First-principles data

Nb2PtNi3 in Pmm2 by RPA@r2SCAN => enthalpy of formation -0.34 eV atom⁻¹
Na2H4InO4Br in P4/nmm, #129, using the Na2H4InO4Cl cell parameters by DFT (LDA) => calculated minimum direct band gap 3.182 eV
Ag6CdGa in P4/mmm by DFT (r2SCAN) => bulk modulus K 97 GPa
Al2AgLiSe4 in I-4, #82, using the LiAgGa2Se4 cell parameters by HISS => C33 63.96 GPa, C44 29.53 GPa, Poisson's ratio (Voigt–Reuss–Hill average) 0.311, polycrystalline longitudinal sound velocity 4.257 km s⁻¹, polycrystalline transverse sound velocity 2.228 km s⁻¹, θ_D from the mean sound velocity 257.7 K
Ag2NaRbSe2 in C2/m, #12 by HISS+SOC => V/N 35.7 Å³ per atom
La2WO6 in Pmn21, -2.25% biaxial strain in the (001) plane by DFT-PBEsol => ΔE vs. the undeformed cell 9.955 meV per atom, average in-plane stress (tensile positive) -4.818 GPa
WN in Pnma, #62 by PET-OMAD-S (machine-learned potential) => enthalpy of formation -0.39 eV atom⁻¹; vs lab value: WN (phase not stated): formation enthalpy -24 kJ/mol, or -0.124 eV/atom
chalcopyrite MgGeAs2 by MACE-MPA-0 (machine-learned potential) => V/N 25.6 Å³ per atom
Ga4Ir3Mn in Im-3m, #229 by BEEF-vdW (remark: not the ground state) => net spin moment 0.14 μB/atom
Mo2Cr4V in R-3m, #166 by SG4 => DOS within ~0.2 eV of E_F 0.589 states/eV per atom
P4N6O in Pnnm, #58 by rMGGAC => calculated energy band gap 5.60 eV
ScTe in P63/mmc, #194, (10-10)-plane biaxial strain: +1.5%, cell clamped out of plane by DFT (r2SCAN) => DOS within ~0.2 eV of E_F 0.633 states/eV per atom, ΔE vs. the undeformed cell 5.399 meV per atom, average in-plane stress (tensile positive) 2.193 GPa